DFT results

[ωB97M-V//ωB97X-D3(BJ)] gas-phase elimination of atomic hydrogen from AsO2H⁺ yielding AsO2⁺ (remark: not checked against measurements): ΔE of dissociation at 0 K = 1.57 eV
[ωB97M-V//ωB97X-D3(BJ)] gas-phase elimination of atomic bromine from GeF2Br⁺ yielding GeF2⁺ (remark: not checked against measurements): ΔE of dissociation at 0 K = 3.29 eV